DFT results

alpha-Al2O3 (R-3c), C on O's site next to Ca on Al's site, in its lowest form at each charge; HSE06 (remark: the pair may not be bound; the supercell may bias an open shell's anisotropy; not checked against measurements); slope of the formation energy with tensile biaxial strain in the (001) plane (charge -2, Fermi level at the valence band top) -760 meV/%; slope of the formation energy with tensile strain under uniaxial stress along [100] (charge -2, Fermi level at the valence band top, minimum over orientations) -279 meV/%; slope of the formation energy with tensile strain under uniaxial stress along [100] (charge -2, Fermi level at the valence band top, maximum over orientations) -256 meV/%
rutile germania, Si incorporated on the Ge sublattice complexed with Al incorporated on the Ge sublattice, lowest-energy configuration for each charge state; HSE06 (remark: the supercell may bias an open shell's anisotropy; not checked against measurements); slope of the formation energy with tensile biaxial strain in the (001) plane (charge 0) 50 meV/%; slope of the formation energy with tensile strain under uniaxial stress along [100] (charge 0) 14 meV/%